Calculations on Pd5Pt (space group P-62m) with r²SCAN yield a near-Fermi-level density of states (DOS, window half-width ≈ 0.2 eV) of 2.100 states/eV per atom, a GH of 35.45 GPa, a modulus of elasticity (Hill average) of 100.3 GPa, a c11 of 261.1 GPa, a c12 of 199.3 GPa and a c13 of 141.5 GPa.
With HISS, we obtain for Ir2Co3PtAl2 (space group Pmmm) a calculated energy gap of 0.00 eV.
With LDA, we obtain for ZrN (space group P63/mmc) a near-Fermi-level density of states (DOS, window half-width ≈ 0.2 eV) of 0.231 states/eV per atom.
Calculations on Ti2CN (space group C2/m) (+3% uniaxial strain along [100]) with r²SCAN yield a volume of 10.0 Å3/atom.
Calculations on BaZrPd2Sb2 (space group P-3m1) (ε_biax = +3% in the (0001) plane) with PBEsol yield a near-Fermi-level density of states (DOS, window half-width ≈ 0.2 eV) of 0.631 states/eV per atom, a strain energy of 22.44 meV/atom and an average in-plane stress (tensile positive) of 4.524 GPa.
Calculations on Hf2CAs (space group P63/mmc) with TPSS yield a near-Fermi-level density of states (DOS, window half-width ≈ 0.2 eV) of 0.539 states/eV per atom.
With HSE06, we obtain for ZrCo3Al2 (space group P4/mmm) a near-Fermi-level density of states (DOS, window half-width ≈ 0.2 eV) of 0.356 states/eV per atom.
Calculations on Tl2NaSbO4 (space group I-4) with HSE06 yield an average electron effective mass of 0.63 mₑ.